DFT results

At the RPBE//r²SCAN+rVV10 level, the etch step (*O)3Si(CH3) + HF(g) + HF(g) → (*O)3SiF + CH4(g) + HF(g) (HF replacing CH3, with a second HF as the proton's relay) on amorphous SiO2 slab with 4.1 Si-bound CH3 groups per nm² of surface (four-coordinate Si site, Si-O = 1.61/1.64/1.66 Å and Si-C = 1.84 Å in the initial state, 1.84 Å bond dissociates, 1.45 nm² periodic cell) (remark: not checked against measurements; one patch of a glass that a learned potential made; one site of one small amorphous model) shows a ΔE_ads of the co-adsorbed reactant pair (negative if favorable) of -0.41 eV. At the HSE06-D3(BJ)//r²SCAN+rVV10 level, the etch step (*Ge)(*GeH)(*Si)Si(OH) + HF(g) + HF(g) → (*Ge)(*GeH)SiF(OH) + *SiH + HF(g) (HF breaking the Si-Si back bond, with a second HF as the proton's relay) on Si0.5Ge0.5(100), with OH on each dimer's Si and H on its Ge, on alternate sides of the row (at the Si that starts bonded to O at 1.66, Si at 2.36, Ge at 2.40 and Ge at 2.47 Å, whose 2.36 Å bond breaks, 1.22 nm² cell) (remark: not checked against measurements; one random arrangement of the alloy) shows a ΔE_ads of the co-adsorbed reactant pair (negative if favorable) of -1.33 eV, an overall reaction energy (isolated reactants to isolated products) of -0.71 eV, a net energy change from separated reactants to separated products at the best site located of -0.86 eV and a reaction energy ΔEr (free reactants to adsorbed products, desorption excluded) of -1.15 eV. According to rev-vdW-DF2//r²SCAN+rVV10, the etch step (*Si)2Si(OH)2 + H2O(g) + NH3(g) → (*Si)Si(OH)3 + *SiH + NH3(g) (H2O breaking the Si-Si back bond, with NH3 as the proton's relay; once the site has reacted with 1 H2O) on mono-H-terminated Si(111), one H per top-layer Si (periodic surface cell, 1.15 nm² in area) (remark: not checked against measurements) has a pre-reaction coadsorption energy of both molecules, negative when bound of -0.97 eV, an overall reaction energy, separated reactants to separated products of -0.68 eV, an energy of the adsorbed products relative to the separated reactants, before desorption of -1.25 eV and an energy change on desorption of the gaseous product of 0.57 eV. At the HSE06-D3(BJ)//r²SCAN+rVV10 level, the etch step (*N)2(*NH)Si(SH) + HF(g) + H2O(g) → (*N)2(*NH)SiF + H2O(g) + H2S(g) (HF replacing SH, with H2O as the proton's relay) on β-phase Si3N4 (0001) surface functionalized with NH2 at 6.0 groups/nm² and NH at 6.0 groups/nm² (simulation box with 1.50 nm² in-plane area) (remark: not checked against measurements; a lower adsorbed state, with the proton already passed, may exist) shows a ΔE_ads of the co-adsorbed reactant pair (negative if favorable) of -1.06 eV.